Si₂C₃ in I4̄m2, No. 119 was studied in PBEsol, where its E_f equals 0.07 eV atom⁻¹.

Within RPA@r2SCAN, Hf₂N in I4₁/amd, No. 141 is found to have an E_f of -1.20 eV atom⁻¹.